rev-vdW-DF2 run on breakdown of CH3CH already adsorbed on molybdenum (321) into CH3* and CH* (remark: this method missed its lab check) finished: activation energy from the adsorbed reactant = 0.81 eV
optB88-vdW//rev-vdW-DF2 run on Ru(10-11): cyclo[CCHCHCHCH]* → cyclo[CCCHCHCH]* + H* (remark: the same calculation in rev-vdW-DF2 missed its lab check) finished: activation energy from the adsorbed reactant = 0.62 eV
r2SCAN+rVV10//rev-vdW-DF2 run on the reaction CH3O* → HCHO* + H* on Ir(111) (remark: the same calculation in rev-vdW-DF2 missed its lab check) finished: activation energy from the adsorbed reactant = 0.30 eV
RPBE//rev-vdW-DF2 run on surface reaction PF2O_ads → PF2_ads + O_ads on single-crystal Rh(211) finished: activation energy from the adsorbed reactant = 0.96 eV